Calculated properties

[HSE06-D3(BJ)//r²SCAN+rVV10] fluorinated m-HfO2(-111) with 18.3 F/nm², reaction Hf(NMe2)3* + F* + HNMe2(g) → Hf(NMe2)4* + HF(g) at a top Hf atom (originally bonded to 6 F; already out on the surface, 6.3 Å from its lattice site), 1.31 nm² cell of a rebuilt version of the surface (remark: not checked against measurements; includes a rearrangement of the surface; the surface has many rebuilt forms, and lower ones may exist; the surface is metastable, as it has a lower form): reaction energy ΔE for taking up the ligand = 0.85 eV
[RPBE//r²SCAN+rVV10] (11-20)-oriented α-AlF3, reaction AlI* + F* + SiI4(g) → AlI2* + SiFI3(g) at a top Al atom (originally bonded to 5 F), surface area of 1.39 nm² per cell (remark: not checked against measurements; a state may be metastable): reaction energy ΔE for taking up the ligand = 0.77 eV
[rev-vdW-DF2//r²SCAN+rVV10] GaF3(01-12) plus one GaF3 unit, reaction Ga* + F* + Zn(C2H5)2(g) → Ga(C2H5)* + ZnF(C2H5)(g) at the added Ga atom (originally bonded to 6 F), surface area of 2.01 nm² per cell (remark: not checked against measurements): reaction energy ΔE for taking up the ligand = -0.95 eV
[RPBE//r²SCAN+rVV10] bare rutile-phase TiO2(110) slab, reaction Ti(dmae)* + Hdmae(g) → Ti(dmae)2* + H* (on O) (dmae = 2-dimethylaminoethoxide) at a top Ti atom (originally bonded to 5 O), surface area of 1.15 nm² per cell (remark: not checked against measurements; a state may be metastable; crowded by its periodic images; sensitive to the slab's thickness): reaction energy ΔE for taking up the ligand = 1.41 eV